DFT results

compound  symmetry  system  functional  remark  result  observed
ordered BeSe0.5S0.5  P-4m2  -  r²SCAN  -  bulk modulus 88 GPa  -
Hf5Te4  I4/m  (120) surface  r²SCAN  -  work function 3.44 eV  -
Na2LaTcO6  P21  -  r²SCAN with independent particles and HSE06's gap, at 589 nm  -  birefringence at 589 nm, if that lies below the direct gap 0.262; refractive index at 589 nm, if that lies below the direct gap 2.48  -
RhIrSe3  R32  -  r²SCAN+rVV10  -  net moment 0.00 μB per atom  -
SrY2H4O2  I4/mmm  -  G0W0 from r²SCAN  -  electrons' onset of fast impact ionisation by G0W0 8.1 eV; theoretical band gap by G0W0, as the ionisation rates use it 2.60 eV; holes' onset of fast impact ionisation by G0W0 16.9 eV; lifetime of electrons 15 eV above the conduction bottom by G0W0 0.81 fs  -
ScMo2  P63/mmc  -  r²SCAN  -  shear modulus 47 GPa; Young's modulus 128 GPa  -
InPbBi (0001)  P63mc  -  r²SCAN+rVV10  -  surface energy 0.51 J/m²  -
TlNbI3Br3  R3  -  r²SCAN+rVV10  -  shear modulus 5 GPa; Young's modulus 13 GPa  -
Be3Al9C3N7  R3m  temperature: 300  Boltzmann equation in r²SCAN+rVV10  -  mean lattice thermal conductivity in r2SCAN with dispersion forces at 300 K 57.1 W/(m K); lattice thermal conductivity in its worst direction at 300 K by the Boltzmann equation in r2SCAN 40.71 W/(m K); ratio of the best direction's lattice thermal conductivity to the worst's at 300 K by the Boltzmann equation in r2SCAN 1.60; mean width of the phonons, as a share of their frequency, at 300 K by the Boltzmann equation in r2SCAN 0.64 %; share of the lattice thermal conductivity that is tunnelling between modes at 300 K by the Boltzmann equation in r2SCAN 1.03 %  -
GdTiMoO6  P212121  -  r²SCAN+U  -  lowest optical vibration at Γ 67 cm⁻¹  -
Sr3Ni2O6  R-3c  -  r²SCAN+U  -  shear modulus 72 GPa; Young's modulus 183 GPa  -
TbBiV2W2O12  Pc  temperature: 300  r²SCAN+U  -  share of the heat-carrying phonons' scattering that is by four-phonon collisions at 300 K by the Boltzmann equation in r2SCAN+U 8.0 %; free path beyond which half of the heat is carried at 300 K by the Boltzmann equation in r2SCAN+U 54.1 nm  -
BaCuSbH  P4/nmm  -  r²SCAN+rVV10  -  least plasma energy over polarisations 1.55 eV; ratio of the second-greatest to the greatest of the three principal plasma energies 1; share of sunlight that a flat surface absorbs 63 %; transmittance of daylight through a film 10 nm thick 56 %; plasmonic quality −ε1/ε2 at 1064 nm 0.68; reflectance at 1064 nm 57 %  -
LiCuFeSnS4 (230)  Pc  -  r²SCAN  may be polar  surface energy 0.42 J/m²  -
Mg10N (10-11)  R-3m  -  r²SCAN  -  work function 3.53 eV  -
In7GaSe8  R3m  -  HSE06 with spin-orbit coupling  -  density-of-states mass of the n side's electrons 0.17 mₑ; theoretical excess of its least direct gap over that gap 0.00 eV  -
RbTlCdSe3  Cc  -  r²SCAN+rVV10  -  density 5.52 g/cm³; energy above competing phases 1 meV/atom; cohesive energy 2.89 eV/atom  -
Sn3Sb4 (10-17)  R-3m  -  r²SCAN+rVV10  -  work function 4.38 eV  -
ordered Sn0.375Ge0.5Si0.125  C2  -  r²SCAN+rVV10  -  lattice thermal conductivity along a at 300 K by the Boltzmann equation in r2SCAN 18.90 W/(m K); lattice thermal conductivity along b at 300 K by the Boltzmann equation in r2SCAN 17.97 W/(m K); lattice thermal conductivity along c at 300 K by the Boltzmann equation in r2SCAN 18.31 W/(m K); free path beyond which half of the heat is carried at 300 K by the Boltzmann equation in r2SCAN 515.7 nm; mean lattice thermal conductivity with one isotope of each element at 300 K by the Boltzmann equation in r2SCAN 19.47 W/(m K); share of the heat-carrying phonons' scattering that is by four-phonon collisions at 300 K by the Boltzmann equation in r2SCAN 9.0 %  -
ordered SnTe0.5S0.5  Pmn21  temperature: 300  r²SCAN+rVV10  -  lattice thermal conductivity in its best direction at 300 K by the Boltzmann equation in r2SCAN 2.15 W/(m K); mean lattice thermal conductivity with one isotope of each element at 300 K by the Boltzmann equation in r2SCAN 1.22 W/(m K); share of the heat-carrying phonons' scattering that is by four-phonon collisions at 300 K by the Boltzmann equation in r2SCAN 14.3 %; free path beyond which half of the heat is carried at 300 K by the Boltzmann equation in r2SCAN 8.1 nm; lattice thermal conductivity along a at 300 K by the Boltzmann equation in r2SCAN 2.15 W/(m K); lattice thermal conductivity along b at 300 K by the Boltzmann equation in r2SCAN 0.42 W/(m K)  -
BeSiP2 (010)  Pmc21  -  r²SCAN  -  surface energy 0.65 J/m²  -
dicobalt boride  I4/mcm  -  phonons alone in PBEsol, with the spins held in order, at 300 K  -  phonon-limited resistivity at 300 K 15.22 μΩ cm; phonon-limited mean free path of electrons at 300 K 8.5 nm  resistivity = 33 μΩ cm (298 K)
Sc3Si5  P-62m  -  r²SCAN  -  ratio of the second-greatest to the greatest of the three principal plasma energies 1; share of sunlight that a flat surface absorbs 41 %; transmittance of daylight through a film 10 nm thick 17 %; plasmonic quality −ε1/ε2 at 633 nm 0.00; reflectance at 633 nm 54 %; contrast of the reflectance between polarisations at 633 nm 3 points  -
BaHo2PdO5  P4/mbm  -  r²SCAN  -  shear modulus 73 GPa; Young's modulus 189 GPa  -